Simulation summary

Crystal; Space group; Method; Result
AlP3N3Cl9; Pmn21; r²SCAN+rVV10; "per-atom electron population of the occupied Al(3p) states 0.8; Al 3p-band center vs. VBM (occupied states) -2.44 eV; per-atom electron population of the occupied P(3p) states 1.5; P 3p-band center vs. VBM (occupied states) -6.01 eV; per-atom electron population of the occupied N(2p) states 4.3; N 2p-band center vs. VBM (occupied states) -3.32 eV"
Fe2CoCuN; P4/mmm; r2SCAN meta-GGA; "per-atom electron population of the occupied N(2p) states 4.4; occupied N 2p band centre relative to E_F -6.95 eV"
Y2Rh3Ir2B4; Fmmm; r2SCAN meta-GGA; "per-atom electron population of the occupied B(2p) states 2.5; occupied B 2p band centre relative to E_F -4.70 eV"
guanine (C5H5N5O); P21/c; r²SCAN+rVV10; "per-atom electron population of the occupied C(2p) states 2.1; C 2p-band center vs. VBM (occupied states) -6.22 eV; per-atom electron population of the occupied H(1s) states 0.5; H 1s-band center vs. VBM (occupied states) -7.90 eV; per-atom electron population of the occupied O(2p) states 4.7; O 2p-band center vs. VBM (occupied states) -3.85 eV"
Li2NiP4O12; Cc; r²SCAN+U; "per-atom electron population of the occupied Ni(3d) states 8.2; Ni 3d-band center vs. VBM (occupied states) -1.71 eV; per-atom electron population of the occupied P(3p) states 1.1; P 3p-band center vs. VBM (occupied states) -5.84 eV; per-atom electron population of the occupied O(2p) states 5.1; O 2p-band center vs. VBM (occupied states) -3.03 eV"
Ca2CuScO3Se; P4/nmm; r2SCAN meta-GGA; "per-atom electron population of the occupied Cu(3d) states 9.8; Cu 3d-band center vs. VBM (occupied states) -2.04 eV; per-atom electron population of the occupied Sc(3d) states 1.4; Sc 3d-band center vs. VBM (occupied states) -4.38 eV; per-atom electron population of the occupied O(2p) states 5.2; O 2p-band center vs. VBM (occupied states) -3.77 eV"
Cu2Cd3P10; R3m; r2SCAN meta-GGA; "per-atom electron population of the occupied Cu(3d) states 9.7; Cu 3d-band center vs. VBM (occupied states) -2.54 eV; per-atom electron population of the occupied Cd(4d) states 10; Cd 4d-band center vs. VBM (occupied states) -8.59 eV; per-atom electron population of the occupied P(3p) states 3.7; P 3p-band center vs. VBM (occupied states) -4.05 eV"
Pt9Sn2Sb; P4/mmm; r2SCAN meta-GGA; "per-atom electron population of the occupied Pt(5d) states 9.1; occupied Pt 5d band centre relative to E_F -3.74 eV; per-atom electron population of the occupied Sn(5s) states 1.4; occupied Sn 5s band centre relative to E_F -8.70 eV; per-atom electron population of the occupied Sn(5p) states 2.5; occupied Sn 5p band centre relative to E_F -5.73 eV"
ZrTi2Fe; P4/mmm; r2SCAN meta-GGA; "per-atom electron population of the occupied Zr(4d) states 3.3; occupied Zr 4d band centre relative to E_F -1.30 eV; per-atom electron population of the occupied Ti(3d) states 2.9; occupied Ti 3d band centre relative to E_F -1.62 eV; per-atom electron population of the occupied Fe(3d) states 6.9; occupied Fe 3d band centre relative to E_F -1.97 eV"
KSr3PtO6; R-3c; r2SCAN meta-GGA; "per-atom electron population of the occupied K(3p) states 5.9; occupied K 3p band centre relative to E_F -12.32 eV; per-atom electron population of the occupied Pt(5d) states 7.4; occupied Pt 5d band centre relative to E_F -4.30 eV; per-atom electron population of the occupied O(2p) states 5.1; occupied O 2p band centre relative to E_F -2.24 eV"
GaZrS; P4/nmm; r2SCAN meta-GGA; "per-atom electron population of the occupied S(3p) states 4.6; occupied S 3p band centre relative to E_F -4.19 eV"
Rb2Sn(OH)6; R-3; r2SCAN meta-GGA; "per-atom electron population of the occupied Rb(4p) states 6.0; Rb 4p-band center vs. VBM (occupied states) -8.14 eV; per-atom electron population of the occupied Sn(5s) states 0.7; Sn 5s-band center vs. VBM (occupied states) -6.19 eV; per-atom electron population of the occupied Sn(5p) states 1.0; Sn 5p-band center vs. VBM (occupied states) -3.62 eV"
Sc2TaCo2; Immm; r2SCAN meta-GGA; "per-atom electron population of the occupied Sc(3d) states 1.8; occupied Sc 3d band centre relative to E_F -1.89 eV; per-atom electron population of the occupied Ta(5d) states 4.3; occupied Ta 5d band centre relative to E_F -2.18 eV; per-atom electron population of the occupied Co(3d) states 7.9; occupied Co 3d band centre relative to E_F -2.12 eV"
BaCa2Zn2Si2; R-3m; r2SCAN meta-GGA; "per-atom electron population of the occupied Ba(5p) states 6.0; occupied Ba 5p band centre relative to E_F -14.18 eV; per-atom electron population of the occupied Zn(3d) states 10; occupied Zn 3d band centre relative to E_F -8.02 eV; per-atom electron population of the occupied Si(3p) states 4.2; occupied Si 3p band centre relative to E_F -2.73 eV"
Cs2LiRuBr6; P-3m1; r²SCAN+rVV10; "per-atom electron population of the occupied Cs(5p) states 6.0; Cs 5p-band center vs. VBM (occupied states) -7.76 eV; per-atom electron population of the occupied Ru(4d) states 6.8; Ru 4d-band center vs. VBM (occupied states) -2.23 eV; per-atom electron population of the occupied Br(4p) states 5.5; Br 4p-band center vs. VBM (occupied states) -2.67 eV"
CsKCaCl4; I4mm; r²SCAN+rVV10; "per-atom electron population of the occupied Cs(5p) states 6.0; Cs 5p-band center vs. VBM (occupied states) -5.90 eV; per-atom electron population of the occupied K(3p) states 6.0; K 3p-band center vs. VBM (occupied states) -11.67 eV; per-atom electron population of the occupied Cl(3p) states 5.8; Cl 3p-band center vs. VBM (occupied states) -0.92 eV"
SrAgAl2Si; Imm2; r2SCAN meta-GGA; "per-atom electron population of the occupied Ag(4d) states 9.8; occupied Ag 4d band centre relative to E_F -5.64 eV; per-atom electron population of the occupied Al(3p) states 2.5; occupied Al 3p band centre relative to E_F -3.25 eV; per-atom electron population of the occupied Si(3p) states 3.4; occupied Si 3p band centre relative to E_F -3.07 eV"
Mg8Ir2Bi; Cm; r2SCAN meta-GGA; "per-atom electron population of the occupied Ir(5d) states 8.8; occupied Ir 5d band centre relative to E_F -2.08 eV; per-atom electron population of the occupied Bi(6s) states 1.9; occupied Bi 6s band centre relative to E_F -11.73 eV; per-atom electron population of the occupied Bi(6p) states 4.8; occupied Bi 6p band centre relative to E_F -3.36 eV"
double perovskite LiLa2MoO6; -; r²SCAN+U; "per-atom electron population of the occupied La(5d) states 1.1; La 5d-band center vs. VBM (occupied states) -4.04 eV; per-atom electron population of the occupied La(4f) states 0.2; La 4f-band center vs. VBM (occupied states) -3.04 eV; per-atom electron population of the occupied Mo(4d) states 3.4; Mo 4d-band center vs. VBM (occupied states) -4.89 eV"
AgAuSn2Te4; P2/m; r²SCAN+rVV10; "per-atom electron population of the occupied Ag(4d) states 9.9; occupied Ag 4d band centre relative to E_F -4.41 eV; per-atom electron population of the occupied Au(5d) states 9.7; occupied Au 5d band centre relative to E_F -4.11 eV; per-atom electron population of the occupied Sn(5s) states 1.7; occupied Sn 5s band centre relative to E_F -6.69 eV"
YScPdCu; Amm2; r2SCAN meta-GGA; "per-atom electron population of the occupied Cu(3d) states 9.7; occupied Cu 3d band centre relative to E_F -3.36 eV"
Rb3Ca2UO6; C2/m; r²SCAN+U; "per-atom electron population of the occupied Rb(4p) states 5.9; Rb 4p-band center vs. VBM (occupied states) -11.45 eV; per-atom electron population of the occupied U(6d) states 1.7; U 6d-band center vs. VBM (occupied states) -3.58 eV; per-atom electron population of the occupied U(5f) states 2.6; U 5f-band center vs. VBM (occupied states) -1.46 eV"
Rb2PbPu3O12; P-1; r²SCAN+U; "per-atom electron population of the occupied Rb(4p) states 6.0; Rb 4p-band center vs. VBM (occupied states) -9.07 eV; per-atom electron population of the occupied Pb(6s) states 1.8; Pb 6s-band center vs. VBM (occupied states) -5.20 eV; per-atom electron population of the occupied Pb(6p) states 0.7; Pb 6p-band center vs. VBM (occupied states) -3.36 eV"
Ti4Co3Ni; R-3m; r2SCAN meta-GGA; "per-atom electron population of the occupied Ti(3d) states 3.0; occupied Ti 3d band centre relative to E_F -2.27 eV; per-atom electron population of the occupied Co(3d) states 7.8; occupied Co 3d band centre relative to E_F -2.66 eV; per-atom electron population of the occupied Ni(3d) states 8.8; occupied Ni 3d band centre relative to E_F -2.58 eV"